An O atom (bonded to 2 Ga and 2 Zn; 3.25 Å from the defect) at an O vacancy (charge 0; the missing O was bonded to 2 In and 2 Zn; nearest metals Zn at 1.6 Å, Zn at 1.9 Å, In at 2.1 Å, In at 2.5 Å and Ga at 3.4 Å) in amorphous mixed oxide of indium, gallium and zinc in the atomic proportions 2:1:1 was studied in r²SCAN (remark: such values missed their lab check; a learned potential made the glass), where its ¹⁷O quadrupole coupling C_Q (eQV_zz/h) equals 1.86 MHz and its quadrupolar asymmetry parameter ηQ equals 0.62. Within HSE06 on r2SCAN geometries, an O atom (bonded to 1 In, 1 Ga and 1 Zn; 2.51 Å from the defect) at interstitial H (charge -1; as H on metal; nearest metals Zn at 1.7 Å, Ga at 1.7 Å, Zn at 2.9 Å, Zn at 3.0 Å and In at 3.3 Å) in amorphous mixed oxide of indium, gallium and zinc in the atomic proportions 1:1:2 (remark: such values missed their lab check; a learned potential made the glass; usually not the lowest form at this charge; includes a lasting rearrangement of the glass) is found to have a ¹⁷O quadrupole coupling C_Q (eQV_zz/h) of 6.24 MHz. An O atom (bonded to 2 In and 1 Zn; 2.82 Å from the defect) at interstitial H (charge -1; as H on metal; nearest metals Zn at 1.8 Å, In at 2.0 Å, Ga at 2.8 Å, Ga at 3.1 Å and In at 3.2 Å) in amorphous InGaZnO4 was studied in r²SCAN (remark: such values missed their lab check; a learned potential made the glass; usually not the lowest form at this charge), where its ¹⁷O quadrupole coupling C_Q (eQV_zz/h) equals -3.00 MHz and its quadrupolar asymmetry parameter ηQ equals 0.88. An O atom (bonded to 1 In, 1 Ga and 1 Zn at 1.83 to 2.11 Å) in amorphous mixed oxide of indium, gallium and zinc in the atomic proportions 1:3:6 (pristine structure from quench run 3) was studied in r2SCAN with semicore states (remark: such values missed their lab check; a learned potential made the glass), where its ¹⁷O quadrupole coupling C_Q (eQV_zz/h) equals 4.96 MHz. Within HSE06 on r2SCAN geometries, an O atom (bonded to 4 In; to 3 In without the defect; 2.70 Å from the defect) at an O vacancy holding one H (charge +1; as H on metal; the missing O was bonded to 3 In; nearest metals In at 2.0 Å, In at 2.1 Å, In at 2.2 Å, In at 3.7 Å and In at 3.7 Å) in a-In-Ga-O (cation ratio In:Ga = 3:1) (remark: such values missed their lab check; a learned potential made the glass) is found to have a ¹⁷O quadrupole coupling C_Q (eQV_zz/h) of 1.82 MHz. Within HSE06 on r2SCAN geometries, an O atom (bonded to 1 Ga and 3 Zn; 3.47 Å from the defect) at interstitial H (charge +1; as a hydroxyl; nearest metals Ga at 2.4 Å, Zn at 2.5 Å, Zn at 2.8 Å, Zn at 2.9 Å and Zn at 2.9 Å) in amorphous In-Ga-Zn oxide (In:Ga:Zn = 1:3:2) (remark: such values missed their lab check; a learned potential made the glass) is found to have a ¹⁷O quadrupole coupling C_Q (eQV_zz/h) of -2.72 MHz. An O atom (bonded to 3 In and 1 Zn at 1.94 to 2.35 Å) in amorphous mixed oxide of indium, gallium and zinc in the atomic proportions 4:2:3 (pristine structure from quench run 6) was studied in r2SCAN with semicore states (remark: such values missed their lab check; a learned potential made the glass), where its ¹⁷O quadrupole coupling C_Q (eQV_zz/h) equals 1.04 MHz. Within r²SCAN, an O atom (bonded to 1 In, 1 Ga and 1 Zn; 2.55 Å from the defect) at an O vacancy holding one H (charge -1; as H on metal; the missing O was bonded to 3 Ga; nearest metals In at 1.6 Å, Zn at 1.7 Å, In at 2.6 Å, Ga at 2.7 Å and Zn at 3.9 Å) in amorphous mixed oxide of indium, gallium and zinc in the atomic proportions 1:2:1 (remark: such values missed their lab check; a learned potential made the glass; metals trap two of the electrons, and in HSE06 such forms are almost never as stable as charge +1; the sign means little, as η is near 1) is found to have a ¹⁷O quadrupole coupling C_Q (eQV_zz/h) of 5.18 MHz and a quadrupolar asymmetry parameter ηQ of 0.92. An O atom (bonded to 3 In at 2.06 to 2.11 Å) in amorphous mixed oxide of indium, gallium and zinc in the atomic proportions 4:1:1 (pristine structure from quench run 1) was studied in HSE06 on r2SCAN geometries (remark: such values missed their lab check; a learned potential made the glass), where its ¹⁷O quadrupole coupling C_Q (eQV_zz/h) equals 5.07 MHz. Within LAK on r2SCAN geometries, an O atom (bonded to 3 In at 2.11 to 2.14 Å) in amorphous form of In2O3 (pristine structure from quench run 2) (remark: such values missed their lab check; a learned potential made the glass) is found to have a ¹⁷O quadrupole coupling C_Q (eQV_zz/h) of 4.64 MHz. Within r2SCAN with semicore states, an O atom (bonded to 5 Zn at 2.02 to 2.30 Å) in a-Ga-Zn-O (cation ratio Ga:Zn = 1:5) (pristine structure from quench run 1) (remark: such values missed their lab check; a learned potential made the glass) is found to have a ¹⁷O quadrupole coupling C_Q (eQV_zz/h) of -1.67 MHz. An O atom (bonded to 3 In and 1 Ga at 2.04 to 2.30 Å) in amorphous In-Ga-Zn oxide (In:Ga:Zn = 10:1:1) (defect-free, quenched sample 3) was studied in r²SCAN (remark: such values missed their lab check; a learned potential made the glass), where its ¹⁷O quadrupole coupling C_Q (eQV_zz/h) equals 0.57 MHz and its quadrupolar asymmetry parameter ηQ equals 0.59. Within LAK on r2SCAN geometries, an O atom (bonded to 2 In and 1 Ga; 1.83 Å from the defect) at interstitial H (charge +1; as a hydroxyl; nearest metals Zn at 2.4 Å, In at 2.7 Å, In at 2.7 Å, In at 2.7 Å and Ga at 3.4 Å) in amorphous mixed oxide of indium, gallium and zinc in the atomic proportions 3:1:2 (remark: such values missed their lab check; a learned potential made the glass) is found to have a ¹⁷O quadrupole coupling C_Q (eQV_zz/h) of -3.97 MHz. An O atom (bonded to 3 Ga; 3.88 Å from the defect) at interstitial H (charge -1; as H on metal; nearest metals Ga at 1.7 Å, Ga at 2.0 Å, Ga at 2.5 Å, Zn at 2.9 Å and Ga at 3.1 Å) in a-Ga-Zn-O (cation ratio Ga:Zn = 5:1) was studied in r²SCAN (remark: such values missed their lab check; a learned potential made the glass; usually not the lowest form at this charge), where its ¹⁷O quadrupole coupling C_Q (eQV_zz/h) equals 5.60 MHz and its quadrupolar asymmetry parameter ηQ equals 0.13. Within LAK on r2SCAN geometries, an O atom (bonded to 2 In and 1 Ga at 1.86 to 2.29 Å) in amorphous mixed oxide of indium, gallium and zinc in the atomic proportions 2:3:1 (pristine structure from quench run 1) (remark: such values missed their lab check; a learned potential made the glass) is found to have a ¹⁷O quadrupole coupling C_Q (eQV_zz/h) of 4.61 MHz. Within LAK on r2SCAN geometries, an O atom (bonded to 1 In and 2 Ga at 1.83 to 2.06 Å) in amorphous mixed oxide of indium, gallium and zinc in the atomic proportions 1:4:1 (pristine structure from quench run 1) (remark: such values missed their lab check; a learned potential made the glass; the sign means little, as η is near 1) is found to have a ¹⁷O quadrupole coupling C_Q (eQV_zz/h) of 4.09 MHz. Within LAK on r2SCAN geometries, an O atom (bonded to 2 In and 1 Ga at 1.88 to 2.13 Å) in amorphous mixed oxide of indium, gallium and zinc in the atomic proportions 2:1:3 (pristine structure from quench run 2) (remark: such values missed their lab check; a learned potential made the glass) is found to have a ¹⁷O quadrupole coupling C_Q (eQV_zz/h) of 3.34 MHz. An O atom (bonded to 2 In and 1 Ga; to 1 In and 2 Ga without the defect; 2.51 Å from the defect) at an O vacancy holding one H (charge +1; as H on metal; the missing O was bonded to 2 In and 2 Ga; nearest metals In at 2.2 Å, Ga at 2.4 Å, Ga at 2.4 Å, In at 2.8 Å and Ga at 3.4 Å) in amorphous In-Ga oxide (In:Ga = 1:1) was studied in LAK on r2SCAN geometries (remark: such values missed their lab check; a learned potential made the glass), where its ¹⁷O quadrupole coupling C_Q (eQV_zz/h) equals 4.19 MHz. Within LAK on r2SCAN geometries, an O atom (bonded to 3 In; 3.07 Å from the defect) at interstitial H (charge -1; as a hydroxyl; nearest metals Ga at 2.7 Å, Zn at 2.7 Å, In at 2.9 Å, In at 2.9 Å and In at 3.1 Å) in amorphous mixed oxide of indium, gallium and zinc in the atomic proportions 2:2:1 (remark: such values missed their lab check; a learned potential made the glass; metals trap two of the electrons, and in HSE06 such forms are almost never as stable as charge +1) is found to have a ¹⁷O quadrupole coupling C_Q (eQV_zz/h) of 3.55 MHz. Within r²SCAN, an O atom (bonded to 2 Ga; to 3 Ga without the defect; 3.50 Å from the defect) at interstitial H (charge +1; as a hydroxyl; nearest metals Ga at 2.3 Å, Ga at 2.4 Å, Ga at 2.5 Å, Ga at 2.8 Å and Ga at 3.4 Å) in a-In-Ga-O (cation ratio In:Ga = 1:5) (remark: such values missed their lab check; a learned potential made the glass; includes a lasting rearrangement of the glass; the sign means little, as η is near 1) is found to have a ¹⁷O quadrupole coupling C_Q (eQV_zz/h) of 4.54 MHz and a quadrupolar asymmetry parameter ηQ of 0.92. An O atom (bonded to 1 In and 3 Zn; to 1 In and 4 Zn without the defect; 2.55 Å from the defect) at an O vacancy (charge +2; the missing O was bonded to 2 In and 2 Zn; nearest metals In at 1.8 Å, Zn at 2.2 Å, Zn at 2.5 Å, In at 2.9 Å and Zn at 3.2 Å) in a-In-Zn-O (cation ratio In:Zn = 1:5) was studied in r²SCAN (remark: such values missed their lab check; a learned potential made the glass), where its ¹⁷O quadrupole coupling C_Q (eQV_zz/h) equals -3.35 MHz and its quadrupolar asymmetry parameter ηQ equals 0.77. An O atom (bonded to 2 In, 1 Ga and 1 Zn; to 1 In, 1 Ga and 1 Zn without the defect; 2.81 Å from the defect) at an O vacancy (charge 0; the missing O was bonded to 1 In, 1 Ga and 1 Zn; nearest metals Ga at 1.5 Å, Zn at 1.7 Å, In at 2.4 Å, Zn at 3.2 Å and In at 3.7 Å) in amorphous mixed oxide of indium, gallium and zinc in the atomic proportions 5:1:6 was studied in r²SCAN (remark: such values missed their lab check; a learned potential made the glass), where its ¹⁷O quadrupole coupling C_Q (eQV_zz/h) equals -3.45 MHz and its quadrupolar asymmetry parameter ηQ equals 0.83. An O atom (bonded to 3 Ga at 1.88 to 1.99 Å) in amorphous form of Ga2O3 (pristine structure from quench run 4) was studied in r²SCAN (remark: such values missed their lab check; a learned potential made the glass), where its ¹⁷O quadrupole coupling C_Q (eQV_zz/h) equals -5.31 MHz and its quadrupolar asymmetry parameter ηQ equals 0.63. Within LAK on r2SCAN geometries, an O atom (bonded to 2 In, 1 Ga and 1 Zn; 2.72 Å from the defect) at an O vacancy (charge +2; the missing O was bonded to 1 In, 1 Ga and 1 Zn; nearest metals In at 2.3 Å, Zn at 2.5 Å, Ga at 2.7 Å, In at 3.4 Å and In at 3.5 Å) in amorphous mixed oxide of indium, gallium and zinc in the atomic proportions 1:1:4 (remark: such values missed their lab check; a learned potential made the glass) is found to have a ¹⁷O quadrupole coupling C_Q (eQV_zz/h) of 2.45 MHz. An O atom (of a hydroxyl; neighbours Ga at 1.86 Å (which has 4 O), Zn at 1.93 Å (4 O); H at 1.001 Å; 1.0 Å from the defect) at interstitial H (charge +1; as a hydroxyl; nearest metals Zn at 2.3 Å, Ga at 2.4 Å, Zn at 2.6 Å, Zn at 2.8 Å and Ga at 3.1 Å) in amorphous Ga-Zn oxide (Ga:Zn = 2:1) was studied in HSE06 on r2SCAN geometries (remark: such values missed their lab check; a learned potential made the glass), where its ¹⁷O quadrupole coupling C_Q (eQV_zz/h) equals 6.05 MHz and its quadrupolar asymmetry parameter ηQ equals 0.57. Within HSE06 on r2SCAN geometries, an O atom (bonded to 4 Zn; 2.98 Å from the defect) at an O vacancy holding two H (charge +2; as one H on metal and a hydroxyl; the missing O was bonded to 2 In and 2 Zn; nearest metals Zn at 1.8 Å, Zn at 2.3 Å, In at 2.5 Å, In at 2.6 Å and Zn at 2.8 Å) in a-In-Zn-O (cation ratio In:Zn = 1:3) (remark: such values missed their lab check; a learned potential made the glass) is found to have a ¹⁷O quadrupole coupling C_Q (eQV_zz/h) of 2.43 MHz. Within HSE06 on r2SCAN geometries, an O atom (bonded to 2 In and 2 Zn; 3.33 Å from the defect) at an O vacancy (charge 0; the missing O was bonded to 2 In and 1 Zn; nearest metals In at 1.7 Å, Zn at 1.7 Å, In at 1.8 Å, Zn at 3.4 Å and Zn at 3.5 Å) in a-In-Zn-O (cation ratio In:Zn = 1:1) (remark: such values missed their lab check; a learned potential made the glass; the sign means little, as η is near 1) is found to have a ¹⁷O quadrupole coupling C_Q (eQV_zz/h) of -2.75 MHz. An O atom (bonded to 1 In and 2 Ga; 3.14 Å from the defect) at an O vacancy holding one H (charge +1; as H on metal; the missing O was bonded to 2 In and 1 Ga; nearest metals Ga at 1.9 Å, In at 2.0 Å, In at 2.1 Å, Ga at 3.4 Å and In at 3.6 Å) in amorphous In-Ga oxide (In:Ga = 2:1) was studied in HSE06 on r2SCAN geometries (remark: such values missed their lab check; a learned potential made the glass), where its ¹⁷O quadrupole coupling C_Q (eQV_zz/h) equals 5.81 MHz. Within HSE06 on r2SCAN geometries, an O atom (bonded to 1 In and 2 Ga; 3.76 Å from the defect) at interstitial H (charge +1; as a hydroxyl; nearest metals Ga at 2.3 Å, In at 2.5 Å, In at 2.5 Å, Ga at 2.7 Å and Ga at 2.9 Å) in amorphous In-Ga oxide (In:Ga = 1:2) (remark: such values missed their lab check; a learned potential made the glass) is found to have a ¹⁷O quadrupole coupling C_Q (eQV_zz/h) of 6.77 MHz. Within r²SCAN, an O atom (of a hydroxyl; neighbours Ga at 1.87 Å (which has 3 O), Zn at 2.03 Å (4 O), Zn at 2.15 Å (4 O); H at 1.020 Å; 1.02 Å from the defect) at an O vacancy holding two H (charge +2; as one H on metal and a hydroxyl; the missing O was bonded to 2 Ga and 1 Zn; nearest metals Ga at 1.8 Å, Ga at 1.9 Å, Zn at 2.3 Å, Zn at 2.7 Å and Zn at 3.6 Å) in a-Ga-Zn-O (cation ratio Ga:Zn = 1:2) (remark: such values missed their lab check; a learned potential made the glass; the sign means little, as η is near 1) is found to have a ¹⁷O quadrupole coupling C_Q (eQV_zz/h) of 4.32 MHz and a quadrupolar asymmetry parameter ηQ of 0.84. Within HSE06 on r2SCAN geometries, an O atom (bonded to 3 In and 1 Zn; 3.39 Å from the defect) at interstitial H (charge +1; as a hydroxyl; nearest metals Zn at 2.7 Å, In at 2.7 Å, In at 2.9 Å, Zn at 3.0 Å and In at 3.2 Å) in a-In-Zn-O (cation ratio In:Zn = 2:1) (remark: such values missed their lab check; a learned potential made the glass) is found to have a ¹⁷O quadrupole coupling C_Q (eQV_zz/h) of -1.55 MHz.